{"formula": "niobium(IV) carbide", "sg": "No. 225", "case": "Si-on-Nb substitution", "xc": "DFT (r2SCAN)", "Bader charge of Si [e]": 2.48, "magnetic moment of Si [μB]": 0, "relaxation volume [Å³]": -4.2, "shortest Si-C distance [Å]": 2.11}
{"formula": "4H-SiC", "sg": "P63mc", "case": "Os on Si's site, 4H polytype, charge 0, on the Si site with 4 C at 1.89 to 1.90 Å, atom: Si with 4 C at 1.86 to 1.89 Å, 3.1 Å from the defect", "xc": "DFT (r2SCAN)", "Bader charge of Si (ground state) [e]": 2.74, "change in the Bader charge of Si (from the perfect crystal) [e]": 0.00}
{"formula": "TaN(100) (cubic, clean, distorted)", "case": "Si atom (bonded to 3 Cl, and to Ta of the surface) of intact adsorbed Si2Cl6, coverage = 0.65/nm2", "xc": "r2SCAN on r2SCAN+rVV10 geometries", "remark": "the thin slab distorts; the surface is metastable, as it has a lower form; partly dissociated, with a bond stretched by over 18%", "Bader charge of Si (ground state) [e]": 1.48, "Bader charge of Si (with the core hole, counting its charge) [e]": 0.79, "adsorbate's gain of Bader electrons with the core hole (which overstates the charge transfer)": 1.02}
{"formula": "clean β-Si₃N₄(0001) surface", "case": "surface Si atom (bonded to 3 N, and to F of the adsorbate; 0.2 Å below the adsorbate-free surface's top heavy atom; Si-N 1.68 to 1.75 Å, Si-adsorbate F 1.57 Å; one of 3 alike) beside reacted SF6 (split into F2S (on N) and 4 × F (on Si)), coverage = 0.67/nm2", "xc": "r2SCAN on r2SCAN+rVV10 geometries", "remark": "the surface is metastable, as it has a lower form; other products may be lower", "Bader charge of Si (ground state) [e]": 3.13, "Bader charge of Si (with the core hole, counting its charge) [e]": 3.16, "range of the initial-state Si 2p3/2 shifts over the like atoms (highest less lowest) [eV]": 0.34}
{"formula": "hafnon (hafnium(IV) silicate)", "case": "H in an interstitial position adjacent to a Si-on-Hf antisite, q = -1", "xc": "DFT (r2SCAN)", "Bader charge of Si (one atom 3.8 Å from the defect's centre) [e]": 3.18}
{"formula": "Cu(100) (clean surface)", "case": "Si atom (bonded to 2 N and 2 C) of intact adsorbed SiMe2(NMe2)2, coverage = 0.99/nm2", "xc": "r2SCAN on r2SCAN+rVV10 geometries", "Bader charge of Si (ground state) [e]": 2.91}
{"formula": "sapphire (aluminium oxide)", "case": "Si-on-Al substitution adjacent to a Ca-on-Al substitution, charge -2, atom: Si with 3 O at 1.67 to 1.74 Å, part of the defect", "xc": "DFT (r2SCAN)", "Bader charge of Si (ground state) [e]": 1.75}